Computed values

non-crystalline Si3N4 with 4.3 surface NH2 and 4.3 surface NH per square nanometer, reaction NH2* + BuNH2 → C4H10N* + NH3 (BuNH2 = butylamine), 1.16 nm² surface unit cell, gas-phase pressure of 10 Pa; transition-state theory on rev-vdW-DF2//r²SCAN+rVV10 (remark: this method missed its lab check on sticking probabilities; a higher saddle may lie on the way; its edge-sharing tetrahedra may be unusually reactive; one patch of a glass that a learned potential made; the slab has a lower form; with estimated vibrations); log k (base 10, k in s⁻¹) for the surface reaction from the adsorbed state at 250 °C -2.5
amorphous SiO2 with 4.1 OH/nm², reaction O-H* + MoOCl4 → O-MoCl4(OH)*, 1.45 nm² surface unit cell, gas-phase pressure of 10 Pa; transition-state theory on HSE06-D3(BJ)//r²SCAN+rVV10 (remark: r2SCAN+rVV10 missed its lab check on sticking probabilities; one patch of a glass that a learned potential made; the slab has a lower form; with estimated vibrations); log k (base 10, k in s⁻¹) for the surface reaction from the adsorbed state at 250 °C 4.5
pristine W(110), reaction [C6H13S]* + MoCl5 → Cl* + [C6H13S]MoCl4 at a full inhibitor layer of hexanethiol (bound by HexSH → C6H13S* + ½ H2; 6.1 per nm²), 1.48 nm² surface unit cell, gas-phase pressure of 10 Pa; transition-state theory on optB88-vdW//r²SCAN+rVV10 (remark: not checked against measurements; each molecule is taken to wait as the bound ion; from a constrained structure, not a true saddle; the adsorbed precursor is ionized, so this holds only at about one per cell; the top may be a constrained point on the way into the layer; with estimated vibrations); log k (base 10, k in s⁻¹) for the surface reaction from the adsorbed state at 400 °C -18.9
amorphous Al2O3 with 7.2 OH/nm², reaction [C2H2N3]H* + MoCl5 → [C2H2N3]MoCl4* + HCl at a full inhibitor layer of 1,2,4-triazole (bound by triazole + OH* → C2H2N3* + H2O; 2.7 per nm²), 1.11 nm² surface unit cell, gas-phase pressure of 10 Pa; transition-state theory on HSE06-D3(BJ)//r²SCAN+rVV10 (remark: not checked against measurements; one patch of a glass that a learned potential made; the slab has a lower form; with estimated vibrations); log k (base 10, k in s⁻¹) for the surface reaction from the adsorbed state at 400 °C -9.2
bare Ru(0001), reaction [C6H5N]H* + AlEt3 → [C6H5N]AlEt2* + C2H6 (AlEt3 = triethylaluminium) at a full inhibitor layer of aniline (bound by aniline → C6H6N* + ½ H2; 1.9 per nm²), 1.57 nm² cell, gas at 10 Pa; transition-state theory on optB88-vdW//r²SCAN+rVV10 (remark: not checked against measurements; a higher saddle may lie on the way; with estimated vibrations); log k (base 10, k in s⁻¹) for the surface reaction from the adsorbed state at 250 °C 2.5
amorphous HfO2 with 6.7 OH per nm², reaction [C4H12NSi]* + Ru(tmm)(CO)3 → [C4H12NSi]Ru(tmm)(CO)2* + CO (Ru(tmm)(CO)3 = tricarbonyl(trimethylenemethane)ruthenium) at a full inhibitor layer of bis(dimethylamino)dimethylsilane (bound by SiMe2(NMe2)2 + H* → SiC4H12N* + C2H7N; 1.7 per nm²), less one molecule per cell,, 1.19 nm² cell, gas at 10 Pa; transition-state theory on ωB97M-V//r²SCAN+rVV10 (remark: not checked against measurements; an unconfirmed saddle; one patch of a glass that a learned potential made; with estimated vibrations); log k (base 10, k in s⁻¹) for the surface reaction from the adsorbed state at 250 °C -10.8
TiN (100), bare, reaction butanal → C4H7O* + H* (by C-H scission, with the H going to the surface's N), 1.16 nm² surface unit cell, gas-phase pressure of 10 Pa; transition-state theory on rev-vdW-DF2//r²SCAN+rVV10 (remark: this method missed its lab check on sticking probabilities; the path was followed in a higher electronic state; with estimated vibrations); log k (base 10, k in s⁻¹) for the surface reaction from the adsorbed state at 250 °C 4.4
bare Mo(110), reaction Mo(PhEt)2 → Mo(PhEt)* + PhEt* (Mo(PhEt)2 = bis(ethylbenzene)molybdenum) at a full inhibitor layer of pyridine (bound by pyridine → C5H4N* + ½ H2; 4.6 per nm²), less one molecule per cell,, 1.54 nm² cell, gas at 10 Pa; transition-state theory on optB88-vdW//r²SCAN+rVV10 (remark: not checked against measurements; from a constrained structure, not a true saddle; with estimated vibrations); log k (base 10, k in s⁻¹) for the surface reaction from the adsorbed state at 250 °C -37.2